Calculated properties

* La3Se2S [I4/mmm]: r2SCAN+rVV10 unscreened free-carrier plasma energy ħω_p 5.08 eV, smallest principal value of unscreened ħω_p 4.63 eV, lowest bulk plasmon energy 11.59 eV, Q_LSP (−ε′/ε″) at 633 nm 0.89, solar absorptivity of the opaque material 41 %, luminous transmittance T_lum for a 10 nm thin film 73 %